First-principles data

Crystal; Space group; Method; Result
FeH3; Pm-3m; DFT (r2SCAN); "3d-projected local density of states at the Fermi level per eV per iron atom 1.06; 1s-projected local density of states at the Fermi level per eV per hydrogen atom 0.031"
tetragonal Ca3Mn2CmO8; P4mm; r²SCAN+U; "3d-projected local density of states at the Fermi level per eV per calcium atom 0.004; 3d-projected local density of states at the Fermi level per eV per manganese atom 0.22; Cm-6d N(E_F) in states per eV per Cm atom 0.004; Cm-5f N(E_F) in states per eV per Cm atom 0.005; 2p-projected local density of states at the Fermi level per eV per oxygen atom 0.033"
monoclinic RhRuLa3; P21/c; DFT (r2SCAN); "5d-projected local density of states at the Fermi level per eV per lanthanum atom 0.49; 4f-projected local density of states at the Fermi level per eV per lanthanum atom 0.041; 4d-projected local density of states at the Fermi level per eV per ruthenium atom 0.27; 4d-projected local density of states at the Fermi level per eV per rhodium atom 0.18"
monoclinic HfCrCuS4; P21/m; DFT (r2SCAN); "3d-projected local density of states at the Fermi level per eV per copper atom 0.24; 3d-projected local density of states at the Fermi level per eV per chromium atom 0.12; 5d-projected local density of states at the Fermi level per eV per hafnium atom 0.56; 3p-projected local density of states at the Fermi level per eV per sulfur atom 0.16"
KRhNp2S4; Cmcm; DFT (r2SCAN); "4d-projected local density of states at the Fermi level per eV per rhodium atom 0.63; 6d-projected local density of states at the Fermi level per eV per neptunium atom 0.074; 5f-projected local density of states at the Fermi level per eV per neptunium atom 0.48; 3p-projected local density of states at the Fermi level per eV per sulfur atom 0.13"
Y2CuGa; P21/m; DFT (r2SCAN); "4d-projected local density of states at the Fermi level per eV per yttrium atom 0.75; 3d-projected local density of states at the Fermi level per eV per copper atom 0.096; 4s-projected local density of states at the Fermi level per eV per gallium atom 0.020; 4p-projected local density of states at the Fermi level per eV per gallium atom 0.40"
tetragonal Bi3Pd4CaBa2; P-4m2; r²SCAN+rVV10; "5d-projected local density of states at the Fermi level per eV per barium atom 0.50; 3d-projected local density of states at the Fermi level per eV per calcium atom 0.21; 4d-projected local density of states at the Fermi level per eV per palladium atom 0.30; 6s-projected local density of states at the Fermi level per eV per bismuth atom 0.038; 6p-projected local density of states at the Fermi level per eV per bismuth atom 0.57"
GeSb3Te6; P21/m; r²SCAN+rVV10; "4s-projected local density of states at the Fermi level per eV per germanium atom 0.12; 4p-projected local density of states at the Fermi level per eV per germanium atom 0.086; 5s-projected local density of states at the Fermi level per eV per antimony atom 0.11; 5p-projected local density of states at the Fermi level per eV per antimony atom 0.056; 5s-projected local density of states at the Fermi level per eV per tellurium atom 0.006; 5p-projected local density of states at the Fermi level per eV per tellurium atom 0.43"
TaW; P-1; DFT (r2SCAN); "5d-projected local density of states at the Fermi level per eV per tantalum atom 0.78; 5d-projected local density of states at the Fermi level per eV per tungsten atom 0.49"
rhombohedral Ni8HfY3; R3m; DFT (r2SCAN); "4d-projected local density of states at the Fermi level per eV per yttrium atom 0.44; 5d-projected local density of states at the Fermi level per eV per hafnium atom 0.66; 3d-projected local density of states at the Fermi level per eV per nickel atom 0.41"
Ba6UO8; Fm-3m; r²SCAN+U; "5d-projected local density of states at the Fermi level per eV per barium atom 0.27; 6d-projected local density of states at the Fermi level per eV per uranium atom 0.029; 5f-projected local density of states at the Fermi level per eV per uranium atom 0.14; 2p-projected local density of states at the Fermi level per eV per oxygen atom 0.011"
cubic ZnCuSb; F-43m; DFT (r2SCAN); "3d-projected local density of states at the Fermi level per eV per copper atom 0.10; 3d-projected local density of states at the Fermi level per eV per zinc atom 0.005; 5s-projected local density of states at the Fermi level per eV per antimony atom 0.030; 5p-projected local density of states at the Fermi level per eV per antimony atom 0.37"
NiGe2; Cmce; DFT (r2SCAN); "3d-projected local density of states at the Fermi level per eV per nickel atom 0.43; 4s-projected local density of states at the Fermi level per eV per germanium atom 0.099; 4p-projected local density of states at the Fermi level per eV per germanium atom 0.21"
Sr2PdPtZn; Imm2; DFT (r2SCAN); "4d-projected local density of states at the Fermi level per eV per strontium atom 0.47; 4d-projected local density of states at the Fermi level per eV per palladium atom 0.13; 5d-projected local density of states at the Fermi level per eV per platinum atom 0.16; 3d-projected local density of states at the Fermi level per eV per zinc atom 0.009"
monoclinic Sn4Se3S2; C2/m; r²SCAN+rVV10; "5s-projected local density of states at the Fermi level per eV per tin atom 0.23; 5p-projected local density of states at the Fermi level per eV per tin atom 0.10; 4p-projected local density of states at the Fermi level per eV per selenium atom 0.33; 3p-projected local density of states at the Fermi level per eV per sulfur atom 0.31"
tetragonal NiTaGe; P4/nmm; DFT (r2SCAN); "5d-projected local density of states at the Fermi level per eV per tantalum atom 0.73; 3d-projected local density of states at the Fermi level per eV per nickel atom 0.48; 4s-projected local density of states at the Fermi level per eV per germanium atom 0.012; 4p-projected local density of states at the Fermi level per eV per germanium atom 0.083"
tetragonal GaIr2Mn2Ti2Ge; P-4m2; DFT (r2SCAN); "3d-projected local density of states at the Fermi level per eV per titanium atom 0.95; 3d-projected local density of states at the Fermi level per eV per manganese atom 1.04; 5d-projected local density of states at the Fermi level per eV per iridium atom 0.33; 4s-projected local density of states at the Fermi level per eV per gallium atom 0.048; 4p-projected local density of states at the Fermi level per eV per gallium atom 0.092; 4s-projected local density of states at the Fermi level per eV per germanium atom 0.060"
orthorhombic Ru5CrHf6; Immm; DFT (r2SCAN); "5d-projected local density of states at the Fermi level per eV per hafnium atom 0.29; 3d-projected local density of states at the Fermi level per eV per chromium atom 1.45; 4d-projected local density of states at the Fermi level per eV per ruthenium atom 0.17"
trigonal ReHg2F6; P-31m; r²SCAN+rVV10; "5d-projected local density of states at the Fermi level per eV per mercury atom 0.008; 5d-projected local density of states at the Fermi level per eV per rhenium atom 1.82; 2p-projected local density of states at the Fermi level per eV per fluorine atom 0.19"
trigonal CuIr2Rh2; P-3m1; DFT (r2SCAN); "4d-projected local density of states at the Fermi level per eV per rhodium atom 1.80; 5d-projected local density of states at the Fermi level per eV per iridium atom 1.26; 3d-projected local density of states at the Fermi level per eV per copper atom 0.36"
CaCu4Ga; P-6m2; DFT (r2SCAN); "3d-projected local density of states at the Fermi level per eV per calcium atom 0.26; 3d-projected local density of states at the Fermi level per eV per copper atom 0.10; 4s-projected local density of states at the Fermi level per eV per gallium atom 0.072; 4p-projected local density of states at the Fermi level per eV per gallium atom 0.55"
monoclinic Zn3Cr2Ti4C3; C2/c; DFT (r2SCAN); "3d-projected local density of states at the Fermi level per eV per titanium atom 0.55; 3d-projected local density of states at the Fermi level per eV per chromium atom 0.83; 3d-projected local density of states at the Fermi level per eV per zinc atom 0.012; 2p-projected local density of states at the Fermi level per eV per carbon atom 0.074"
hexagonal In3PdMg3Ge2; P-62m; DFT (r2SCAN); "4d-projected local density of states at the Fermi level per eV per palladium atom 0.047; 5s-projected local density of states at the Fermi level per eV per indium atom 0.041; 5p-projected local density of states at the Fermi level per eV per indium atom 0.15; 4s-projected local density of states at the Fermi level per eV per germanium atom 0.014; 4p-projected local density of states at the Fermi level per eV per germanium atom 0.35"
orthorhombic GaAu2Cu3; Cmmm; DFT (r2SCAN); "3d-projected local density of states at the Fermi level per eV per copper atom 0.11; 5d-projected local density of states at the Fermi level per eV per gold atom 0.087; 4s-projected local density of states at the Fermi level per eV per gallium atom 0.12; 4p-projected local density of states at the Fermi level per eV per gallium atom 0.43"